Within PBEsol, ZrO₂ (Pca2₁) doped with Ce at 6.25% of the cation sublattice (single-domain (111) epitaxial film at 0% in-plane biaxial strain, single Zr₃₀Ce₂O₆₄ SQS, 1 ∥ long axis, 3 ∥ polarization defined relative to the fluorite phase) (remark: not checked against measurements) is found to have a second-order elastic constant C11 of 352 GPa, a second-order elastic constant C22 of 371 GPa, a second-order elastic constant C33 of 360 GPa, a second-order elastic constant C23 of 128 GPa, a second-order elastic constant C13 of 113 GPa and a second-order elastic constant C12 of 144 GPa.